Simulation summary

monoclinic Bi2Sb2Se3Te3 (space group P2/m, No. 10) / rVV10 / average volume per atom: 32.1 Å^3/atom
La2Co4SiGeN2 (space group Amm2), spins ferromagnetic / r2SCAN meta-GGA / N(E) within ~0.4 eV of E_F: 0.604 states/eV per atom / spin polarization near the Fermi level: -26.56 % / highest spin moment of any atom: 1.192 Bohr magnetons
tetragonal GaAl4N2P3 (space group I-4m2, No. 119), -0.5% strain applied along the [001] axis / GGA-PBEsol / strain energy per atom: 0.089 meV/atom / applied uniaxial stress (σ > 0 for tension): -0.357 GPa
Mn2FeCo (space group Amm2), -1% biaxial strain in the (001) plane / r2SCAN meta-GGA / d_max from Co to its first coordination shell: 2.523 Å / out-of-plane strain normal to (001): 0.771 %
tetragonal BaPdSiGe2 (space group I4mm, No. 107) / r2SCAN meta-GGA / formation energy from the elements: -0.55 eV per atom
hexagonal NiAuCo3In (space group P-6m2, No. 187) / PET-OMat-S (machine-learned potential) / B_0: 146 GPa
monoclinic SrAg2GeS2Se2 (space group C2, No. 5) / PBE0-1/3 / computed E_g: 2.40 eV
rhombohedral Hf2V3Rh (space group R-3m, No. 166), under biaxial strain of +1% in the (0001) plane / HSE06 hybrid DFT / computed E_g: 0.00 eV
tetragonal BaMg2Ag4 (space group I4/mmm, No. 139) / BEEF-vdW (remark: doubtful: it includes the strain energy of another functional's geometry) / formation energy from the elements: -0.21 eV per atom
hexagonal CsCdSb (space group P6_3mc, No. 186) / MACE-MPA-0 (machine-learned potential) / elastic stiffness c44: 2.05 GPa / ν_H: 0.330
Hg3Cd2S5 (space group R-3m) / r2SCAN meta-GGA / mass density: 7.846 g/cm³ / average distance from each atom to its closest neighbor: 2.742 Å / a: 3.894 Å / c: 47.72 Å / average S-site bond length (6 nearest neighbors): 2.754 Å
tetragonal NbRh2Zn (space group I4/mmm, No. 139), [001], [110] shear strain component = +3.6% / PET-OMat-S (machine-learned potential) / strain energy per atom: 5.642 meV/atom / stress in shear: 3.357 GPa